Relaxed structures from a DFT study of interstitial Cl at the 90° Shockley partial in Ge (Fd-3m)

They can include metastable forms and reference structures, such as a clean host or a free molecule. Learned potentials proposed many of the starting structures, and made any amorphous part.

The defect in the dipole's cell (ClGe576, charge +3), relaxed in r2SCAN:
577
Lattice="19.6666 -19.7399 -0.006 21.9507 19.7399 -0.0039 0 0 16.0607" pbc="T T T"
Ge 17.174 -13.569 0.035
Ge 24.106 -13.546 0.036
Ge 19.488 -12.743 0.03
Ge 26.374 -12.671 0.03
Ge 12.446 -10.291 0.025
Ge 7.8 -6.939 0.046
Ge 10.132 -6.044 0.042
Ge 37.567 0.426 0.039
Ge 32.038 6.118 -0.005
Ge 34.391 6.942 0.027
Ge 27.408 9.465 -0.005
Ge 29.745 10.301 0.021
Ge 15.852 12.712 0.033
Ge 22.731 12.738 0.026
Ge 18.154 13.49 -0.001
Ge 25.04 13.565 0.037
Ge 18.102 15.922 0.013
Ge 21.943 -16.852 0.085
Ge 17.283 -16.032 0.08
Ge 10.124 -3.522 0.066
Ge 33.247 -3.032 0.067
Ge 5.298 -2.866 0.103
Ge 39.852 -0.425 0.062
Ge 36.922 2.841 0.092
Ge 9.036 3.036 0.115
Ge 4.548 3.736 0.094
Ge 24.945 16.028 0.075
Ge 20.347 16.836 0.056
Ge 2.62 0.426 0.173
Ge 33.15 -0.604 0.331
Ge 4.965 -0.405 0.254
Ge 9.488 0.658 0.54
Ge 11.858 0.671 1.49
Ge 29.885 -0.458 1.834
Ge 16.43 -0.417 1.766
Ge 23.357 -0.411 1.837
Ge 18.784 0.41 1.833
Ge 25.711 0.422 1.797
Ge 29.78 -10.2 1.943
Ge 32.104 -7.04 1.943
Ge 20.639 -6.179 1.945
Ge 27.52 -6.156 1.938
Ge 20.751 -3.71 1.907
Ge 27.588 -3.711 1.921
Ge 13.723 -3.635 1.897
Ge 16.12 -2.869 1.894
Ge 23.081 -2.867 1.904
Ge 29.89 -2.926 1.949
Ge 19.082 2.864 1.895
Ge 26.034 2.873 1.909
Ge 12.3 3.053 1.863
Ge 21.412 3.701 1.907
Ge 28.426 3.653 1.918
Ge 14.611 3.759 1.879
Ge 14.672 6.201 1.925
Ge 21.537 6.165 1.949
Ge 16.974 6.998 1.945
Ge 10.122 7.122 1.941
Ge 12.439 10.274 1.946
Ge 20.657 -13.562 2.042
Ge 15.935 -12.815 2.032
Ge 22.952 -12.729 2.037
Ge 15.932 -10.32 2
Ge 22.909 -10.27 1.994
Ge 18.267 -9.487 1.99
Ge 11.278 -9.429 2.032
Ge 25.202 -9.423 1.987
Ge 18.309 -7.011 1.951
Ge 25.22 -6.974 1.954
Ge 11.299 -6.918 2.037
Ge 34.386 -6.188 2.041
Ge 13.655 -6.122 1.953
Cl 34.821 -0.091 2.042
Ge 35.541 6.039 2.038
Ge 28.521 6.137 1.964
Ge 7.85 6.271 2.049
Ge 30.877 6.937 2.026
Ge 23.864 6.995 1.957
Ge 17.003 9.445 1.987
Ge 30.905 9.442 2.03
Ge 23.911 9.461 1.996
Ge 19.303 10.263 1.994
Ge 26.236 10.284 2.006
Ge 19.282 12.716 2.034
Ge 26.223 12.757 2.041
Ge 21.571 13.554 2.041
Ge 18.486 -16.86 2.084
Ge 20.778 -16.022 2.085
Ge 6.594 -6.142 2.06
Ge 6.521 -3.667 2.098
Ge 34.347 -3.728 2.123
Ge 36.702 -3.1 2.069
Ge 8.838 -2.768 2.112
Ge 36.993 -0.682 2.117
Ge 33.014 2.821 2.069
Ge 5.692 2.903 2.113
Ge 35.531 3.501 2.065
Ge 7.913 3.837 2.11
Ge 21.477 16.013 2.081
Ge 23.765 16.851 2.094
Ge 1.522 -0.422 2.18
Ge 40.801 0.418 2.152
Ge 6.068 0.45 2.287
Ge 32.07 0.492 2.287
Ge 8.442 -0.324 2.478
Ge 12.921 -0.314 3.571
Ge 15.314 0.424 3.75
Ge 19.9 -0.425 3.848
Ge 28.621 -7.014 3.941
Ge 30.936 -6.302 3.937
Ge 30.937 -3.898 3.935
Ge 17.267 -3.707 3.909
Ge 24.172 -3.705 3.924
Ge 19.622 -2.883 3.912
Ge 26.476 -2.881 3.921
Ge 12.558 -2.765 3.895
Ge 26.606 -0.422 3.891
Ge 22.246 0.421 3.859
Ge 28.889 0.387 3.868
Ge 15.658 2.872 3.88
Ge 22.539 2.877 3.916
Ge 17.974 3.693 3.905
Ge 24.891 3.709 3.923
Ge 11.254 3.941 3.895
Ge 18.086 6.155 3.95
Ge 11.257 6.343 3.937
Ge 13.571 7.047 3.934
Ge 17.159 -13.582 4.042
Ge 19.475 -12.754 4.038
Ge 26.368 -12.683 4.044
Ge 12.44 -10.302 4.033
Ge 19.44 -10.289 4.002
Ge 26.332 -10.247 3.998
Ge 14.777 -9.468 4.002
Ge 21.751 -9.46 3.995
Ge 28.623 -9.433 3.952
Ge 14.812 -6.979 3.964
Ge 21.777 -6.998 3.96
Ge 17.162 -6.177 3.953
Ge 24.083 -6.161 3.955
Ge 29.505 2.806 3.975
Ge 25.016 6.176 3.963
Ge 34.377 6.925 4.045
Ge 20.398 6.981 3.96
Ge 27.364 6.985 3.977
Ge 20.443 9.442 4
Ge 13.574 9.469 3.955
Ge 27.408 9.466 4.011
Ge 15.867 10.272 3.993
Ge 22.752 10.274 4.008
Ge 29.745 10.298 4.041
Ge 15.845 12.711 4.045
Ge 22.731 12.738 4.047
Ge 21.94 -16.856 4.102
Ge 17.259 -16.047 4.066
Ge 24.1 -13.554 4.051
Ge 7.801 -6.941 4.062
Ge 10.133 -6.045 4.057
Ge 10.126 -3.523 4.08
Ge 5.298 -2.867 4.119
Ge 33.136 -2.934 4.118
Ge 36.891 2.831 4.062
Ge 9.037 3.035 4.13
Ge 31.947 3.598 4.133
Ge 4.544 3.73 4.11
Ge 32.017 6.098 4.076
Ge 18.143 13.496 4.071
Ge 25.04 13.564 4.055
Ge 18.083 15.93 4.142
Ge 24.945 16.027 4.097
Ge 20.328 16.836 4.108
Ge 39.731 -0.432 4.2
Ge 2.617 0.423 4.199
Ge 4.965 -0.406 4.271
Ge 37.382 0.396 4.269
Ge 32.46 -0.594 4.529
Ge 9.493 0.658 4.554
Ge 11.862 0.672 5.504
Ge 30.194 -0.676 5.613
Ge 16.431 -0.418 5.782
Ge 27.5 -6.202 5.947
Ge 27.537 -3.772 5.927
Ge 20.745 -3.708 5.931
Ge 13.725 -3.637 5.911
Ge 29.835 -3.061 5.918
Ge 16.121 -2.87 5.91
Ge 23.069 -2.869 5.931
Ge 23.283 -0.409 5.907
Ge 18.787 0.408 5.853
Ge 25.592 0.446 5.906
Ge 19.082 2.862 5.912
Ge 12.301 3.054 5.878
Ge 21.411 3.7 5.927
Ge 14.611 3.76 5.893
Ge 14.671 6.202 5.939
Ge 15.979 -12.759 6.046
Ge 22.943 -12.739 6.05
Ge 15.955 -10.284 6.014
Ge 22.898 -10.282 6.008
Ge 29.769 -10.215 5.958
Ge 18.283 -9.466 6.005
Ge 11.28 -9.433 6.046
Ge 25.189 -9.443 6
Ge 32.077 -7.077 5.954
Ge 18.315 -6.998 5.968
Ge 25.202 -7 5.966
Ge 20.641 -6.173 5.964
Ge 34.346 -6.225 6.038
Ge 13.657 -6.124 5.967
Ge 26.002 2.887 5.95
Ge 28.39 3.688 5.977
Ge 21.537 6.163 5.966
Ge 28.505 6.16 6
Ge 16.971 7 5.958
Ge 23.863 6.994 5.975
Ge 10.116 7.11 5.956
Ge 16.999 9.449 5.999
Ge 23.911 9.461 6.012
Ge 12.426 10.247 5.962
Ge 19.303 10.253 6.018
Ge 26.237 10.284 6.024
Ge 18.465 -16.859 6.092
Ge 20.762 -16.026 6.094
Ge 13.655 -13.601 6.055
Ge 20.646 -13.567 6.054
Ge 11.302 -6.921 6.05
Ge 6.597 -6.142 6.075
Ge 34.283 -3.787 6.091
Ge 6.525 -3.668 6.113
Ge 36.529 -2.92 6.091
Ge 8.841 -2.768 6.127
Ge 33.343 2.812 6.102
Ge 5.691 2.899 6.127
Ge 35.685 3.661 6.076
Ge 7.912 3.832 6.125
Ge 7.845 6.264 6.064
Ge 30.864 6.956 6.072
Ge 30.902 9.453 6.058
Ge 19.284 12.702 6.071
Ge 26.225 12.756 6.058
Ge 21.57 13.554 6.062
Ge 21.478 16.014 6.111
Ge 23.765 16.851 6.115
Ge 36.112 -0.475 6.207
Ge 1.521 -0.422 6.205
Ge 40.803 0.427 6.2
Ge 6.073 0.447 6.3
Ge 33.711 0.366 6.377
Ge 8.447 -0.324 6.491
Ge 12.924 -0.314 7.585
Ge 29.209 0.332 7.675
Ge 26.821 -0.415 7.815
Ge 15.315 0.425 7.766
Ge 30.936 -3.915 7.932
Ge 17.263 -3.705 7.929
Ge 24.193 -3.691 7.94
Ge 19.616 -2.882 7.935
Ge 26.506 -2.865 7.924
Ge 12.56 -2.765 7.91
Ge 19.873 -0.422 7.887
Ge 22.204 0.426 7.914
Ge 29.609 2.784 7.931
Ge 15.655 2.874 7.896
Ge 22.528 2.88 7.944
Ge 17.97 3.693 7.92
Ge 11.254 3.94 7.911
Ge 19.447 -10.28 8.019
Ge 26.329 -10.251 8.013
Ge 14.783 -9.459 8.019
Ge 21.758 -9.453 8.011
Ge 28.621 -9.439 7.969
Ge 14.814 -6.973 7.982
Ge 21.788 -6.989 7.976
Ge 28.62 -7.021 7.957
Ge 30.937 -6.315 7.955
Ge 17.163 -6.174 7.971
Ge 24.097 -6.152 7.97
Ge 24.877 3.72 7.958
Ge 18.083 6.155 7.962
Ge 25.009 6.184 7.988
Ge 11.256 6.342 7.952
Ge 13.571 7.044 7.951
Ge 20.397 6.977 7.977
Ge 27.356 6.998 8.006
Ge 20.444 9.436 8.019
Ge 13.573 9.464 7.972
Ge 27.407 9.475 8.034
Ge 15.864 10.275 8.005
Ge 22.75 10.274 8.023
Ge 15.832 12.714 8.046
Ge 21.936 -16.856 8.111
Ge 17.279 -16.032 8.094
Ge 17.17 -13.568 8.06
Ge 24.097 -13.555 8.064
Ge 19.484 -12.745 8.056
Ge 26.366 -12.686 8.059
Ge 12.446 -10.292 8.052
Ge 7.803 -6.935 8.08
Ge 10.136 -6.046 8.071
Ge 10.13 -3.523 8.094
Ge 33.16 -3.002 8.12
Ge 5.303 -2.866 8.133
Ge 36.917 2.864 8.097
Ge 9.037 3.035 8.145
Ge 32.059 3.537 8.087
Ge 4.542 3.729 8.121
Ge 32.056 6.059 8.068
Ge 34.397 6.942 8.06
Ge 29.745 10.307 8.063
Ge 22.733 12.738 8.062
Ge 18.112 13.554 8.057
Ge 25.042 13.565 8.07
Ge 18.016 16.012 8.101
Ge 24.951 16.027 8.111
Ge 20.291 16.852 8.106
Ge 39.621 -0.427 8.166
Ge 2.63 0.426 8.209
Ge 37.246 0.399 8.193
Ge 4.974 -0.405 8.285
Ge 32.709 -0.62 8.517
Ge 9.5 0.659 8.566
Ge 11.866 0.673 9.518
Ge 30.344 -0.638 9.572
Ge 16.418 -0.416 9.807
Ge 25.735 0.425 9.849
Ge 20.758 -3.701 9.945
Ge 27.583 -3.735 9.932
Ge 13.722 -3.635 9.929
Ge 29.9 -3.022 9.92
Ge 16.117 -2.869 9.929
Ge 23.088 -2.861 9.942
Ge 23.375 -0.406 9.89
Ge 18.765 0.413 9.882
Ge 19.072 2.866 9.932
Ge 26.052 2.877 9.944
Ge 12.301 3.055 9.894
Ge 21.4 3.701 9.947
Ge 28.454 3.653 9.947
Ge 14.61 3.764 9.912
Ge 15.961 -10.276 10.031
Ge 22.908 -10.272 10.024
Ge 29.77 -10.216 9.975
Ge 18.289 -9.459 10.021
Ge 25.2 -9.43 10.016
Ge 32.083 -7.08 9.973
Ge 18.322 -6.991 9.984
Ge 25.221 -6.982 9.981
Ge 20.65 -6.167 9.979
Ge 27.522 -6.176 9.961
Ge 13.657 -6.121 9.985
Ge 28.53 6.136 9.996
Ge 14.669 6.206 9.959
Ge 21.533 6.161 9.983
Ge 16.971 6.999 9.971
Ge 23.855 7 9.993
Ge 10.116 7.109 9.972
Ge 16.999 9.446 10.007
Ge 23.91 9.464 10.028
Ge 12.428 10.246 9.981
Ge 19.296 10.272 10.019
Ge 26.234 10.291 10.04
Ge 18.48 -16.854 10.106
Ge 20.773 -16.021 10.11
Ge 13.663 -13.59 10.076
Ge 20.655 -13.561 10.07
Ge 15.988 -12.751 10.064
Ge 22.95 -12.732 10.066
Ge 11.284 -9.428 10.062
Ge 11.302 -6.918 10.068
Ge 34.359 -6.24 10.058
Ge 6.597 -6.135 10.089
Ge 34.301 -3.806 10.11
Ge 6.529 -3.663 10.125
Ge 36.535 -2.897 10.111
Ge 8.845 -2.767 10.14
Ge 40.772 0.421 10.149
Ge 33.372 2.786 10.122
Ge 5.69 2.9 10.141
Ge 35.698 3.674 10.1
Ge 7.91 3.834 10.14
Ge 7.845 6.265 10.079
Ge 30.89 6.931 10.063
Ge 30.912 9.439 10.064
Ge 19.268 12.73 10.054
Ge 26.227 12.761 10.072
Ge 21.563 13.56 10.066
Ge 21.465 16.02 10.102
Ge 23.757 16.853 10.117
Ge 1.501 -0.42 10.189
Ge 36.178 -0.442 10.255
Ge 6.09 0.451 10.307
Ge 8.457 -0.323 10.503
Ge 33.791 0.343 10.455
Ge 12.913 -0.313 11.606
Ge 29.295 0.341 11.676
Ge 26.886 -0.408 11.823
Ge 15.302 0.426 11.786
Ge 17.269 -3.701 11.942
Ge 24.215 -3.681 11.95
Ge 19.625 -2.877 11.946
Ge 26.534 -2.853 11.933
Ge 12.556 -2.765 11.928
Ge 19.906 -0.42 11.886
Ge 22.257 0.422 11.896
Ge 29.634 2.794 11.944
Ge 15.652 2.874 11.913
Ge 22.542 2.879 11.946
Ge 17.965 3.699 11.939
Ge 24.895 3.711 11.946
Ge 11.253 3.94 11.927
Ge 19.456 -10.272 12.034
Ge 26.335 -10.244 12.029
Ge 14.788 -9.453 12.035
Ge 21.767 -9.445 12.027
Ge 28.626 -9.43 11.985
Ge 14.817 -6.969 11.997
Ge 21.798 -6.981 11.991
Ge 28.63 -7.01 11.972
Ge 30.947 -6.304 11.972
Ge 17.167 -6.17 11.986
Ge 24.109 -6.143 11.985
Ge 30.958 -3.901 11.95
Ge 18.08 6.161 11.98
Ge 25.015 6.178 11.991
Ge 11.255 6.343 11.97
Ge 20.394 6.981 11.987
Ge 27.363 6.988 11.998
Ge 13.568 7.052 11.972
Ge 20.443 9.439 12.018
Ge 13.57 9.475 11.997
Ge 27.409 9.469 12.038
Ge 15.871 10.26 12.02
Ge 22.749 10.277 12.035
Ge 21.94 -16.852 12.127
Ge 17.299 -16.02 12.11
Ge 17.183 -13.557 12.076
Ge 24.101 -13.551 12.081
Ge 19.494 -12.737 12.072
Ge 26.369 -12.68 12.075
Ge 12.45 -10.285 12.069
Ge 7.801 -6.933 12.089
Ge 10.134 -6.045 12.088
Ge 10.126 -3.523 12.112
Ge 33.192 -3.018 12.144
Ge 5.303 -2.865 12.141
Ge 36.943 2.875 12.115
Ge 32.081 3.546 12.091
Ge 4.544 3.733 12.138
Ge 32.067 6.067 12.079
Ge 34.406 6.952 12.078
Ge 29.744 10.31 12.061
Ge 15.849 12.693 12.057
Ge 22.733 12.739 12.065
Ge 18.125 13.545 12.065
Ge 25.042 13.566 12.08
Ge 18.039 16 12.098
Ge 24.951 16.028 12.113
Ge 20.31 16.849 12.114
Ge 39.703 -0.423 12.166
Ge 2.645 0.43 12.186
Ge 37.368 0.421 12.192
Ge 9.035 3.036 12.161
Ge 4.982 -0.403 12.28
Ge 32.771 -0.634 12.566
Ge 9.489 0.66 12.588
Ge 11.855 0.672 13.539
Ge 30.403 -0.622 13.611
Ge 16.427 -0.416 13.813
Ge 25.749 0.429 13.845
Ge 27.594 -3.724 13.949
Ge 13.723 -3.635 13.944
Ge 29.909 -2.995 13.93
Ge 16.119 -2.868 13.941
Ge 23.387 -0.404 13.896
Ge 18.782 0.411 13.88
Ge 19.081 2.866 13.941
Ge 26.043 2.881 13.947
Ge 12.299 3.054 13.911
Ge 28.43 3.668 13.935
Ge 14.608 3.762 13.927
Ge 15.966 -10.27 14.047
Ge 22.913 -10.266 14.041
Ge 29.771 -10.206 13.993
Ge 18.293 -9.456 14.037
Ge 25.206 -9.422 14.033
Ge 18.325 -6.989 13.998
Ge 25.229 -6.974 13.998
Ge 32.079 -7.045 14.006
Ge 20.654 -6.163 13.992
Ge 27.533 -6.165 13.978
Ge 13.657 -6.121 14
Ge 20.765 -3.698 13.956
Ge 23.098 -2.857 13.952
Ge 21.412 3.704 13.953
Ge 28.52 6.148 13.999
Ge 14.67 6.203 13.973
Ge 21.536 6.167 13.993
Ge 16.97 7.003 13.993
Ge 23.863 6.996 14.002
Ge 30.872 6.965 14.05
Ge 10.117 7.117 13.989
Ge 17 9.451 14.031
Ge 23.91 9.462 14.039
Ge 12.424 10.271 14.007
Ge 19.305 10.252 14.026
Ge 19.291 12.699 14.048
Ge 18.485 -16.85 14.128
Ge 20.778 -16.014 14.131
Ge 13.677 -13.578 14.094
Ge 20.659 -13.555 14.088
Ge 15.999 -12.743 14.08
Ge 22.954 -12.726 14.083
Ge 11.283 -9.427 14.078
Ge 11.302 -6.917 14.084
Ge 34.378 -6.27 14.07
Ge 6.594 -6.14 14.103
Ge 34.344 -3.848 14.11
Ge 6.521 -3.666 14.142
Ge 36.573 -2.937 14.115
Ge 40.883 0.441 14.119
Ge 33.395 2.829 14.132
Ge 35.725 3.689 14.119
Ge 7.846 6.269 14.096
Ge 30.904 9.46 14.066
Ge 26.236 10.284 14.05
Ge 26.223 12.757 14.085
Ge 21.576 13.552 14.076
Ge 21.489 16.01 14.104
Ge 23.775 16.852 14.125
Ge 8.837 -2.767 14.157
Ge 36.333 -0.472 14.213
Ge 1.573 -0.416 14.185
Ge 5.69 2.902 14.157
Ge 7.911 3.836 14.156
Ge 6.065 0.449 14.327
Ge 34.026 0.417 14.343
Ge 8.439 -0.324 14.522
Ge 12.919 -0.314 15.618
Ge 29.281 0.37 15.691
Ge 26.873 -0.417 15.829
Ge 15.312 0.425 15.796
Ge 12.556 -2.765 15.942
Ge 19.9 -0.422 15.892
Ge 22.246 0.424 15.897
Ge 29.584 2.826 15.938
Ge 15.657 2.873 15.925
Ge 11.252 3.941 15.942
Ge 26.344 -10.231 16.046
Ge 21.762 -9.449 16.043
Ge 28.636 -9.406 16.002
Ge 14.815 -6.974 16.013
Ge 21.794 -6.985 16.005
Ge 28.643 -6.978 15.996
Ge 17.164 -6.174 16
Ge 30.954 -6.22 16.008
Ge 24.105 -6.145 15.999
Ge 30.95 -3.787 16
Ge 17.268 -3.705 15.955
Ge 24.21 -3.684 15.965
Ge 19.623 -2.88 15.956
Ge 26.533 -2.86 15.953
Ge 22.543 2.879 15.958
Ge 31.986 3.623 16.035
Ge 17.972 3.695 15.95
Ge 24.897 3.709 15.961
Ge 18.085 6.157 15.994
Ge 25.016 6.176 16.006
Ge 11.256 6.343 15.984
Ge 13.571 7.048 15.983
Ge 20.398 6.983 16.004
Ge 27.365 6.982 16.017
Ge 20.443 9.444 16.041
Ge 13.576 9.47 16.005
Ge 15.87 10.272 16.048
Ge 19.45 -10.279 16.051
Ge 14.782 -9.46 16.05
Ge 22.751 10.275 16.051
